Relaxed structures from a DFT study of SiF adsorbed on Si-terminated NbSi2(10-12) precovered with 13.7 Si per nm²

They can include metastable forms and reference structures, such as a clean host or a free molecule. Learned potentials proposed many of the starting structures, and made any amorphous part.

A slab (FNb27Si82), relaxed in rev-vdW-DF2 with the first 45 atoms held:
110
Lattice="14.3393 0 0 -4.658 10.7008 0 0 0 25" pbc="T T F"
Si 10.837 1.617 6
Si 6.56 2.243 6.037
Si -0.275 5.184 6
Si 9.787 5.81 6.037
Si 2.952 8.751 6
Si -1.325 9.377 6.037
Si 13.782 0.504 6.487
Si 2.67 4.071 6.487
Si 5.897 7.638 6.487
Nb 8.364 0.541 6.881
Si 4.105 1.081 6.863
Nb 11.592 4.108 6.881
Si 7.332 4.648 6.863
Nb 0.479 7.674 6.881
Si 10.559 8.215 6.863
Nb 0.284 2.986 7.313
Nb 3.511 6.553 7.313
Nb 6.738 10.12 7.313
Nb 1.702 0.082 7.744
Nb 4.929 3.648 7.744
Nb 8.156 7.215 7.744
Si 9.119 3.031 7.763
Si -1.993 6.598 7.763
Si 1.234 10.165 7.763
Si 12.238 1.901 8.138
Si 1.126 5.468 8.138
Si 4.353 9.035 8.138
Si 6.803 2.023 8.588
Si 2.526 2.649 8.626
Si 10.03 5.59 8.588
Si 5.753 6.216 8.626
Si -1.082 9.157 8.588
Si 8.981 9.783 8.626
Si 9.748 0.911 9.076
Si -1.364 4.478 9.076
Si 1.863 8.045 9.076
Nb 4.331 0.947 9.47
Si 0.071 1.487 9.451
Nb 7.558 4.514 9.47
Si 3.298 5.054 9.451
Nb 10.785 8.081 9.47
Si 6.525 8.621 9.451
Nb 10.589 3.393 9.901
Nb -0.523 6.96 9.901
Nb 2.704 10.526 9.901
Nb 11.991 0.485 10.333
Si 5.096 3.437 10.322
Nb 0.893 4.071 10.342
Si 8.334 7.001 10.342
Nb 4.123 7.634 10.317
Si -2.821 10.549 10.314
Si 8.223 2.278 10.703
Si 11.463 5.844 10.7
Si 0.311 9.423 10.686
Si 2.789 2.449 11.17
Si 12.864 3.051 11.158
Si 5.941 5.957 11.159
Si 1.736 6.645 11.152
Si 9.233 9.551 11.177
Si 4.918 10.153 11.196
Si 5.731 1.337 11.642
Si -2.15 8.414 11.646
Si 9.008 4.835 11.671
Nb 0.319 1.332 12.137
Si 10.37 1.925 12.141
Nb 3.555 4.972 12.078
Si -0.733 5.507 12.112
Nb 6.752 8.499 12.137
Si 2.508 9.041 12.101
Nb 3.314 0.232 12.399
Nb 6.631 3.746 12.438
Nb 9.756 7.35 12.531
Si 12.168 0.232 12.911
Nb 7.931 0.845 12.902
Si 1.242 3.814 12.878
Nb 11.253 4.44 12.892
Si 4.198 7.483 12.932
Nb 0.07 8.03 12.894
Si 7.486 6.161 13.062
Si 4.28 2.697 13.244
Si -3.575 9.683 13.363
Si 0.951 10.399 13.486
Si 12.821 2.539 13.587
Si 8.921 3.201 13.733
Si 1.744 6.088 13.662
Si -2.205 6.805 13.717
Si 5.297 10.214 13.832
Si 8.431 8.722 14.362
Si 1.598 1.991 14.467
Si 4.416 5.615 14.582
Si 5.908 7.852 14.633
Si -1.581 9.707 14.718
Si 13.992 0.362 14.757
Si 6.705 4.786 14.955
Si 3.804 1.248 15.138
Si 1.519 8.002 15.131
Si 8.688 6.394 15.222
Si 0.88 4.264 15.279
Si 3.184 9.825 15.315
Si 6.385 0.925 15.354
Si -1.563 4.044 15.426
Si 10.307 4.605 15.356
Si -0.932 7.639 15.6
Si 10.839 0.811 15.837
Si 9.38 2.614 16.149
Si 2.492 5.944 16.117
Si 12.926 1.757 16.393
Si 7.083 2.904 16.37
Si 5.254 9.375 16.419
F 6.472 3.077 17.864

A slab (FNb27Si82), relaxed in rev-vdW-DF2 with the first 45 atoms held:
110
Lattice="14.3393 0 0 -4.658 10.7008 0 0 0 25" pbc="T T F"
Si 10.837 1.617 6
Si 6.56 2.243 6.037
Si -0.275 5.184 6
Si 9.787 5.81 6.037
Si 2.952 8.751 6
Si -1.325 9.377 6.037
Si 13.782 0.504 6.487
Si 2.67 4.071 6.487
Si 5.897 7.638 6.487
Nb 8.364 0.541 6.881
Si 4.105 1.081 6.863
Nb 11.592 4.108 6.881
Si 7.332 4.648 6.863
Nb 0.479 7.674 6.881
Si 10.559 8.215 6.863
Nb 0.284 2.986 7.313
Nb 3.511 6.553 7.313
Nb 6.738 10.12 7.313
Nb 1.702 0.082 7.744
Nb 4.929 3.648 7.744
Nb 8.156 7.215 7.744
Si 9.119 3.031 7.763
Si -1.993 6.598 7.763
Si 1.234 10.165 7.763
Si 12.238 1.901 8.138
Si 1.126 5.468 8.138
Si 4.353 9.035 8.138
Si 6.803 2.023 8.588
Si 2.526 2.649 8.626
Si 10.03 5.59 8.588
Si 5.753 6.216 8.626
Si -1.082 9.157 8.588
Si 8.981 9.783 8.626
Si 9.748 0.911 9.076
Si -1.364 4.478 9.076
Si 1.863 8.045 9.076
Nb 4.331 0.947 9.47
Si 0.071 1.487 9.451
Nb 7.558 4.514 9.47
Si 3.298 5.054 9.451
Nb 10.785 8.081 9.47
Si 6.525 8.621 9.451
Nb 10.589 3.393 9.901
Nb -0.523 6.96 9.901
Nb 2.704 10.526 9.901
Nb 11.995 0.484 10.309
Si 5.089 3.436 10.321
Nb 0.881 4.058 10.331
Si 8.31 7.012 10.316
Nb 4.119 7.628 10.341
Si -2.81 10.571 10.315
Si 8.206 2.282 10.707
Si 11.453 5.838 10.704
Si 0.332 9.428 10.695
Si 9.24 9.573 11.142
Si 2.783 2.424 11.173
Si 12.853 3.058 11.187
Si 5.958 5.989 11.185
Si 1.731 6.643 11.16
Si 4.941 10.165 11.177
Si 8.993 4.892 11.611
Si -2.117 8.459 11.615
Si 5.757 1.351 11.678
Nb 3.502 4.932 12.022
Nb 0.304 1.326 12.121
Si 10.421 1.888 12.12
Si -0.709 5.448 12.094
Si 2.509 9.003 12.107
Nb 6.762 8.493 12.15
Nb 3.352 0.222 12.413
Nb 6.537 3.823 12.462
Nb 9.782 7.367 12.453
Si 1.228 3.747 12.848
Si 12.253 0.165 12.874
Nb 0.092 8.004 12.902
Nb 7.993 0.845 12.952
Nb 11.19 4.469 12.995
Si 4.319 7.454 12.984
Si 7.497 6.172 13.127
Si 4.26 2.674 13.247
Si -3.564 9.71 13.274
Si 8.837 3.263 13.513
Si 1.673 5.966 13.642
Si -2.196 6.838 13.568
Si 0.999 10.416 13.552
Si 12.657 2.435 13.672
Si 5.35 10.089 13.803
Si 4.376 5.418 14.42
Si 8.505 8.662 14.383
Si 1.474 2.057 14.549
Si 14.018 0.361 14.738
Si 6.277 7.629 14.77
Si -1.713 9.882 14.804
Si 9.912 6.371 14.903
Si 3.691 1.41 15.22
Si 6.712 5.141 15.188
Si 1.603 7.815 15.172
Si 3.315 9.496 15.175
Si 0.676 4.242 15.279
Si 8.688 1.815 15.44
Si 9.925 4.047 15.52
Si 12.476 4.204 15.468
Si -0.807 7.85 15.505
Si 6.619 0.681 15.561
Si 10.699 0.607 15.795
Si 2.497 5.708 16.071
Si 12.709 1.813 16.179
Si -2.478 6.361 16.305
Si 5.291 9.115 16.413
F -2.765 6.663 17.873

A slab (FNb27Si82), relaxed in rev-vdW-DF2 with the first 45 atoms held:
110
Lattice="14.3393 0 0 -4.658 10.7008 0 0 0 25" pbc="T T F"
Si 10.837 1.617 6
Si 6.56 2.243 6.037
Si -0.275 5.184 6
Si 9.787 5.81 6.037
Si 2.952 8.751 6
Si -1.325 9.377 6.037
Si 13.782 0.504 6.487
Si 2.67 4.071 6.487
Si 5.897 7.638 6.487
Nb 8.364 0.541 6.881
Si 4.105 1.081 6.863
Nb 11.592 4.108 6.881
Si 7.332 4.648 6.863
Nb 0.479 7.674 6.881
Si 10.559 8.215 6.863
Nb 0.284 2.986 7.313
Nb 3.511 6.553 7.313
Nb 6.738 10.12 7.313
Nb 1.702 0.082 7.744
Nb 4.929 3.648 7.744
Nb 8.156 7.215 7.744
Si 9.119 3.031 7.763
Si -1.993 6.598 7.763
Si 1.234 10.165 7.763
Si 12.238 1.901 8.138
Si 1.126 5.468 8.138
Si 4.353 9.035 8.138
Si 6.803 2.023 8.588
Si 2.526 2.649 8.626
Si 10.03 5.59 8.588
Si 5.753 6.216 8.626
Si -1.082 9.157 8.588
Si 8.981 9.783 8.626
Si 9.748 0.911 9.076
Si -1.364 4.478 9.076
Si 1.863 8.045 9.076
Nb 4.331 0.947 9.47
Si 0.071 1.487 9.451
Nb 7.558 4.514 9.47
Si 3.298 5.054 9.451
Nb 10.785 8.081 9.47
Si 6.525 8.621 9.451
Nb 10.589 3.393 9.901
Nb -0.523 6.96 9.901
Nb 2.704 10.526 9.901
Nb 11.999 0.481 10.293
Si 5.083 3.424 10.31
Nb 0.888 4.059 10.339
Si 8.326 7.013 10.337
Nb 4.114 7.631 10.317
Si -2.821 10.563 10.325
Si 8.223 2.268 10.703
Si 11.466 5.837 10.703
Si 0.311 9.428 10.694
Si 1.727 6.629 11.146
Si 2.787 2.421 11.177
Si 12.852 3.067 11.204
Si 5.954 5.983 11.158
Si 9.233 9.549 11.171
Si 4.944 10.157 11.172
Si 8.996 4.9 11.63
Si -2.138 8.442 11.618
Si 5.738 1.328 11.678
Nb 3.55 4.95 12.044
Si 10.471 1.855 12.143
Si -0.727 5.486 12.073
Si 2.479 9.027 12.095
Nb 0.282 1.333 12.18
Nb 6.753 8.498 12.18
Nb 3.327 0.218 12.438
Nb 6.58 3.787 12.416
Nb 9.765 7.35 12.529
Si 12.29 0.223 12.85
Si 1.282 3.769 12.864
Nb 11.218 4.449 12.941
Si 4.225 7.479 12.908
Nb 0.069 8.004 12.874
Nb 7.975 0.82 12.959
Si 7.475 6.152 13.146
Si 4.275 2.693 13.242
Si -3.574 9.694 13.299
Si 8.87 3.214 13.483
Si 1.726 6.034 13.635
Si 0.967 10.401 13.564
Si -2.24 6.87 13.687
Si 12.682 2.503 13.786
Si 5.44 10.268 13.762
Si 8.47 8.716 14.386
Si 4.338 5.594 14.493
Si 1.484 2.054 14.573
Si 5.942 7.709 14.627
Si -1.684 9.856 14.837
Si 14.209 0.28 14.973
Si 6.656 4.761 14.953
Si -1.435 4.93 15.09
Si 1.436 7.885 15.144
Si 3.745 1.412 15.193
Si 3.265 9.454 15.172
Si 0.846 4.34 15.267
Si 9.853 4.227 15.408
Si 8.578 6.305 15.36
Si 6.591 0.677 15.539
Si 8.662 1.824 15.471
Si -0.974 7.695 15.594
Si 10.44 0.268 15.99
Si 12.376 1.539 15.987
Si 2.5 5.906 16.122
Si 5.032 8.788 16.619
Si 11.766 3.7 16.7
F 11.678 4.048 18.277

A slab (FNb27Si82), relaxed in rev-vdW-DF2 with the first 45 atoms held:
110
Lattice="14.3393 0 0 -4.658 10.7008 0 0 0 25" pbc="T T F"
Si 10.837 1.617 6
Si 6.56 2.243 6.037
Si -0.275 5.184 6
Si 9.787 5.81 6.037
Si 2.952 8.751 6
Si -1.325 9.377 6.037
Si 13.782 0.504 6.487
Si 2.67 4.071 6.487
Si 5.897 7.638 6.487
Nb 8.364 0.541 6.881
Si 4.105 1.081 6.863
Nb 11.592 4.108 6.881
Si 7.332 4.648 6.863
Nb 0.479 7.674 6.881
Si 10.559 8.215 6.863
Nb 0.284 2.986 7.313
Nb 3.511 6.553 7.313
Nb 6.738 10.12 7.313
Nb 1.702 0.082 7.744
Nb 4.929 3.648 7.744
Nb 8.156 7.215 7.744
Si 9.119 3.031 7.763
Si -1.993 6.598 7.763
Si 1.234 10.165 7.763
Si 12.238 1.901 8.138
Si 1.126 5.468 8.138
Si 4.353 9.035 8.138
Si 6.803 2.023 8.588
Si 2.526 2.649 8.626
Si 10.03 5.59 8.588
Si 5.753 6.216 8.626
Si -1.082 9.157 8.588
Si 8.981 9.783 8.626
Si 9.748 0.911 9.076
Si -1.364 4.478 9.076
Si 1.863 8.045 9.076
Nb 4.331 0.947 9.47
Si 0.071 1.487 9.451
Nb 7.558 4.514 9.47
Si 3.298 5.054 9.451
Nb 10.785 8.081 9.47
Si 6.525 8.621 9.451
Nb 10.589 3.393 9.901
Nb -0.523 6.96 9.901
Nb 2.704 10.526 9.901
Si 5.102 3.438 10.338
Si 8.33 7.009 10.322
Nb 4.115 7.627 10.303
Si -2.815 10.539 10.314
Nb 11.981 0.484 10.371
Nb 0.889 4.082 10.352
Si 11.469 5.832 10.722
Si 0.317 9.427 10.684
Si 8.201 2.286 10.759
Si 2.756 2.429 11.113
Si 5.932 5.935 11.144
Si 12.867 3.034 11.178
Si 1.732 6.643 11.155
Si 9.227 9.575 11.164
Si 4.915 10.197 11.184
Si 9.041 4.857 11.588
Si -2.136 8.408 11.647
Si 5.781 1.312 11.668
Nb 0.364 1.357 12.144
Si 10.396 1.905 12.105
Nb 3.53 4.973 12.06
Si -0.731 5.495 12.113
Nb 6.715 8.473 12.062
Si 2.482 9.033 12.088
Nb 3.374 0.206 12.361
Nb 9.792 7.358 12.515
Nb 6.585 3.777 12.553
Si 1.22 3.829 12.903
Si 4.284 7.605 12.882
Nb 0.092 8.044 12.898
Nb 11.255 4.4 12.961
Si 7.493 6.186 13.005
Si 12.131 0.112 13.081
Nb 7.969 0.9 13.112
Si 4.202 2.659 13.116
Si -3.664 9.741 13.324
Si 12.87 2.414 13.605
Si 8.925 3.389 13.63
Si 0.995 10.411 13.625
Si 1.713 6.1 13.706
Si -2.184 6.766 13.724
Si 5.175 9.929 13.743
Si 8.337 8.788 14.278
Si 1.928 2.194 14.543
Si 4.176 5.857 14.475
Si 9.548 5.963 14.693
Si 6.182 7.517 14.748
Si -1.653 9.684 14.661
Si 0.224 0.639 14.884
Si 4.014 1.089 15.06
Si 5.931 2.822 15.059
Si 7.227 5.081 15.072
Si 1.397 8.076 15.192
Si 3.127 9.87 15.271
Si 0.973 4.336 15.361
Si 11.268 0.5 15.491
Si 9.428 2.013 15.535
Si -1.391 3.841 15.496
Si -1.018 7.663 15.623
Si 10.598 4.155 15.662
Si 7.344 1.29 16.183
F 4.962 3.586 16.186
Si 2.465 6.094 16.193
Si 5.327 9.263 16.195
Si 13.122 1.592 16.495

A slab (FNb27Si82), relaxed in rev-vdW-DF2 with the first 45 atoms held:
110
Lattice="14.3393 0 0 -4.658 10.7008 0 0 0 25" pbc="T T F"
Si 10.837 1.617 6
Si 6.56 2.243 6.037
Si -0.275 5.184 6
Si 9.787 5.81 6.037
Si 2.952 8.751 6
Si -1.325 9.377 6.037
Si 13.782 0.504 6.487
Si 2.67 4.071 6.487
Si 5.897 7.638 6.487
Nb 8.364 0.541 6.881
Si 4.105 1.081 6.863
Nb 11.592 4.108 6.881
Si 7.332 4.648 6.863
Nb 0.479 7.674 6.881
Si 10.559 8.215 6.863
Nb 0.284 2.986 7.313
Nb 3.511 6.553 7.313
Nb 6.738 10.12 7.313
Nb 1.702 0.082 7.744
Nb 4.929 3.648 7.744
Nb 8.156 7.215 7.744
Si 9.119 3.031 7.763
Si -1.993 6.598 7.763
Si 1.234 10.165 7.763
Si 12.238 1.901 8.138
Si 1.126 5.468 8.138
Si 4.353 9.035 8.138
Si 6.803 2.023 8.588
Si 2.526 2.649 8.626
Si 10.03 5.59 8.588
Si 5.753 6.216 8.626
Si -1.082 9.157 8.588
Si 8.981 9.783 8.626
Si 9.748 0.911 9.076
Si -1.364 4.478 9.076
Si 1.863 8.045 9.076
Nb 4.331 0.947 9.47
Si 0.071 1.487 9.451
Nb 7.558 4.514 9.47
Si 3.298 5.054 9.451
Nb 10.785 8.081 9.47
Si 6.525 8.621 9.451
Nb 10.589 3.393 9.901
Nb -0.523 6.96 9.901
Nb 2.704 10.526 9.901
Nb 11.996 0.475 10.335
Si 5.083 3.436 10.307
Nb 0.883 4.07 10.333
Si -2.798 10.552 10.311
Si 8.316 7.02 10.351
Nb 4.111 7.622 10.352
Si 8.221 2.271 10.69
Si 11.459 5.839 10.71
Si 0.329 9.426 10.693
Si 2.788 2.442 11.157
Si 12.851 3.052 11.152
Si 5.953 5.991 11.219
Si 1.725 6.648 11.17
Si 9.255 9.57 11.153
Si 4.937 10.158 11.187
Si 8.99 4.908 11.627
Si -2.128 8.419 11.644
Si 5.761 1.333 11.656
Nb 3.495 4.928 12.03
Nb 0.333 1.347 12.1
Si 10.39 1.892 12.078
Si -0.741 5.489 12.108
Si 2.519 8.997 12.101
Nb 6.745 8.463 12.195
Nb 3.362 0.243 12.394
Nb 6.604 3.761 12.391
Nb 9.804 7.38 12.538
Si 12.195 0.188 12.916
Nb 8 0.841 12.94
Si 1.201 3.77 12.858
Nb 0.088 8.032 12.909
Nb 11.197 4.437 12.954
Si 4.369 7.492 13.029
Si 4.29 2.713 13.226
Si 7.445 6.127 13.251
Si -3.508 9.753 13.3
Si 8.876 3.284 13.535
Si 1.018 10.416 13.534
Si 12.777 2.468 13.556
Si 1.666 5.99 13.669
Si -2.178 6.782 13.74
Si 5.295 10.038 13.82
Si 8.564 8.933 14.249
Si 1.633 1.997 14.463
Si 4.114 5.597 14.527
Si -1.525 9.801 14.723
Si 14.077 0.486 14.755
Si 9.544 6.2 14.849
Si 6.25 4.533 14.852
Si 6.611 7.969 15.079
Si 3.838 1.365 15.186
Si 1.401 7.849 15.208
Si 3.276 9.434 15.175
Si 0.775 4.199 15.28
Si -1.659 3.982 15.351
Si 6.691 0.704 15.523
Si 8.738 1.917 15.462
Si 10.211 4.03 15.551
Si -1.019 7.709 15.638
Si 10.761 0.718 15.722
Si 7.544 6.049 16.046
Si 2.352 5.828 16.171
Si 12.831 1.742 16.386
Si 5.273 9.334 16.471
F 7.638 5.959 17.664
